First-principles data

Within r2SCAN meta-GGA, an In atom (bonded to 6 O; to 5 O without the defect; 3.10 Å from the defect) at an O vacancy holding one H (charge +1; as H on metal; the missing O was bonded to 3 In and 1 Zn; nearest metals Zn at 2.0 Å, In at 2.0 Å, In at 2.7 Å, In at 3.1 Å and Ga at 3.3 Å) in amorphous InGaZnO4 (cooled at 3 K/ps) (remark: such values missed their lab check, which had only other elements; a learned potential made the glass) is found to have an indium-115 quadrupolar coupling C_Q of 260 MHz and a quadrupolar asymmetry parameter η_Q of 0.83.